| Compound | Space group | Method | Remark | Magnetic moment per atom [μB per atom] |
|---|---|---|---|---|
| calcite-type SrCO<sub>3</sub> | - | r²SCAN | - | 0.0 |
| CuAl<sub>3</sub>O<sub>6</sub> | Cm | r2SCAN+U | - | 0.0 |
| TbMo<sub>2</sub>SbO<sub>9</sub> | C2/c | r²SCAN | 4f moments left out | 0.0 |
| RbK2Tl2In2I7 | R-3m | HSE06 | - | 0.0 |
| Sn(SO4)F2 | P21/c | r²SCAN | - | 0.0 |
| rock-salt LaSb | - | r2SCAN+D4 | - | 0.0 |
| La<sub>2</sub>Sn<sub>2</sub>O<sub>7</sub> pyrochlore | - | r2SCAN+rVV10 | - | 0.0 |
| AlHf<sub>4</sub>Ta<sub>2</sub>N<sub>8</sub> | I4/mmm | r²SCAN | - | 0.0 |
| ZnNb<sub>35</sub>O<sub>36</sub> | Pmmm | r²SCAN | - | 0.0 |
| La<sub>4</sub>CuAl<sub>3</sub>O<sub>12</sub> | C2/c | r²SCAN | - | 0.0 |
| Ta3Ge2C2 | P-3m1 | r²SCAN | - | 0.0 |
| BaSrCaMgSi<sub>2</sub>O<sub>8</sub> | P3m1 | r²SCAN | - | 0.0 |